Computed values

Calculations on YAsS (Pnma) with HSE yield a calculated band gap of 0.00 eV.
With r2SCAN+U, we obtain for Cu2As2O7 (C2/c) a heat of formation of -1.21 eV atom⁻¹.